First-principles data

Compound	Case	Method	Result
gaseous Ga(SiH3)	name: (silyl)gallium	ωB97X-D3(BJ)	distance between Ga and Si 2.545 Å
reaction of Ga(CH₃)₃ with SiH₄ to form Ga(SiH₃)(CH₃)₂ and CH₄ in the gas phase	-	ωB97X-D3(BJ)	new Ga–Si bond length in the first product 2.40 Å; Mayer's bond order for the new gallium-silicon bond in the first-listed product 0.92; Hirshfeld charge q(Ga) in the first product 0.43 e; length of the newly formed H–C bond in the second product 1.10 Å; Mayer bond order (MBO) of the newly formed H–C bond in the second product 1.00
gaseous Ga(SiH3)3	-	PBE0-D3(BJ)	central-atom-to-ligand Ga-Si distance 2.407 Å; intrinsic atomic orbital (IAO) charge of the central Ga atom 0.15 e; Bader charge of the central Ga atom 0.32 e
gaseous Ga(SiMe3)Cl2	-	PBE0-D3(BJ)	central-atom-to-ligand Ga-Si distance 2.400 Å; central-atom-to-ligand Ga-Cl distance 2.151 Å; intrinsic atomic orbital (IAO) charge of the central Ga atom 0.55 e; Bader charge of the central Ga atom 0.94 e